| Compound | Space group | System | Method | Remark | Result |
|---|---|---|---|---|---|
| gas-phase dissociative electron attachment e⁻ + CF3COMe → CF3⁻ + CH3CO | - | parent molecule: 1,1,1-trifluoroacetone | ωB97M-V//ωB97X-D3(BJ) | not checked against measurements | thermochemical threshold energy at 0 K 1.81 eV |
| vacancy-compensated Bi-doped Pca2₁ Hf0.5Zr0.5O2, Bi on 12.5% of cation sites and vacancies on 3.12% of O sites | - | fully relaxed, single Hf14Zr14Bi4O62 SQS | DFT-LDA | not checked against measurements | mean optical permittivity 5.55 |
| extra H atom at an interstitial site near the amorphous Al2O3/amorphous InGa3Zn2O8 interface | - | on the a-InGa3Zn2O8 side, 5.5 Å from interface 2, bonds: 1 O at charge +1, 2 Ga at charge -1 | HSE06 hybrid DFT | one site in one model | net spin moment (charge state 0) 1 μB; intrinsic atomic orbital (IAO) charge of the H atom (charge state 0) 0.08 e; largest Hirshfeld spin of one atom, on H (charge state 0) 0.59 μB |
| dissociation of adsorbed HCOOH into adsorbed COOH and H on Ru(0001) at an EtCp precoverage of 1.9 nm⁻² | - | periodic surface cell of 1.59 square nanometres | RPBE//rev-vdW-DF2 | any barrier to entering the layer is left out | energy of the transition state relative to the gas-phase reactant 0.93 eV |
| amorphous SiO2 with 4.1 OH per nm² | - | etch step (*O)3SiF + HCl(g) + NH3(g) → (*O)2SiClF + *OH + NH3(g) (HCl breaking the Si-O back bond, with NH3 as the proton's relay), at the Si that starts bonded to F at 1.58, O at 1.60, O at 1.61 and O at 1.63 Å, whose 1.63 Å bond breaks, 1.45 nm² cell | r2SCAN+rVV10 | one patch of a glass that a learned potential made; one site of one small amorphous model; the reference surface relaxed to a lower form; the saddle covers only a later part of the step; the surface is metastable, as it has a lower form; charges from the smooth valence density | Bader charge of the reacting O atom at the transition state -1.51 e; Bader charge of the reacting Si atom at the transition state 3.17 e; Bader charge of the reacting Cl atom at the transition state -0.71 e; Bader charge of the reacting N atom at the transition state -1.28 e |
| orthorhombic TiSi2 | Cmcm | randomly placed Ti atoms on Si sites, mean over directions with stationary atoms, defect-to-lattice-site ratio 3.0:100, or 5% of the silicon positions | PBEsol + Kubo-Greenwood | not checked against measurements | residual resistivity 121 μΩ cm; residual resistivity per defect concentration 40 μΩ cm per % of sites |
| bare Pt(111) | - | one impact of a neutral 6.8 eV Xe atom, incident at 45° from the normal, on a line that passes 1.17 Å from Pt at the top and 1.94 Å from Pt at the top, slab at 0 K, depths below the host's highest atom, negative above it | r2SCAN molecular dynamics | one trajectory, not a mean | gain in potential energy (at 381.7 fs) 1.03 eV |
| Na-substituted wurtzite ZnO, 4.17% on cation sites, with 2.08% of O sites vacant to compensate | - | fully relaxed, single Zn46Na2O47 SQS | GGA-PBEsol | not checked against measurements | static permittivity perpendicular to c (at fixed strain) 9.82; static permittivity along c (at fixed strain) 10.77 |
| low-density a-InGaZnO4 model with ρ = 5.53 g·cm⁻³ | - | Ga atom (bonded to 4 O; 2.89 Å from the defect) at interstitial H (charge -1; as H on metal; nearest metals Ga at 1.7 Å, Ga at 2.0 Å, Zn at 2.9 Å, Ga at 2.9 Å and Ga at 3.4 Å) | LAK on r2SCAN geometries | such values missed their lab check; a learned potential made the glass; usually not the lowest form at this charge; includes a lasting rearrangement of the glass | quadrupole coupling C_Q of ⁷¹Ga -9.3 MHz |
| β-Si3N4 | P63/m | vacancy of Si, charge -1, spin 1/2, about C1 symmetry, nucleus: N with 3 Si at 1.73 to 1.75 Å, 2.85 Å from the atom with the most spin | DD-PBE0 on HSE06 geometries | - | isotropic ¹⁴N hyperfine coupling a 2.78 MHz; axial ¹⁴N hyperfine coupling b (A∥ = a + 2b) 1.26 MHz; quadrupole coupling eQVzz/h of ¹⁴N -1.99 MHz; net spin on the atom (in its Voronoi cell) 0.020 electrons |
| theta-Al2O3 | - | O vacancy (VO), charge -1, spin 1/2, on the O site with 3 Al at a mean 1.79 Å, about Cs symmetry, nucleus: Al with 3 O at 1.81 to 1.88 Å and 1 Al at 2.46 Å, 3.04 Å from the atom with the most spin, mean of 2 alike | PBEsol on HSE06 geometries | the isotropic part lacks core polarization | isotropic ²⁷Al hyperfine coupling a 153 MHz; axial ²⁷Al hyperfine coupling b (A∥ = a + 2b) 18.8 MHz |
| cubic Ni | Fm-3m | O trapped at a vacancy, FM, O coordinated by 4 Ni | PBEsol on rescaled RPBE geometries | not checked against measurements | binding energy of interstitial O to the vacancy (positive if they attract, without zero-point energy) 1.29 eV; binding energy of interstitial O to the vacancy (positive if they attract, with zero-point energy from RPBE) 1.32 eV |